Calculated properties

When a Zr_Sn center (site 1 of 2) in a sheet of Sn3Se2S4 (1 out of 12) is calculated with LDA, the electron affinity is 5.8 eV.
We ran revPBE on a 2D sheet of PtSSe [P-3m1, No. 164] (thickness of 2 layers) and found that its electron affinity is 4.2 eV.
When a S_Te center in a sheet of gallium telluride (GaTe) (1 out of 18) is calculated with PBEsol, the electron affinity is 3.8 eV.
When CaSO4 (110) [F-43m, No. 216] (film thickness 6.0 Å) is calculated with PBEsol, the electron affinity is 2.0 eV.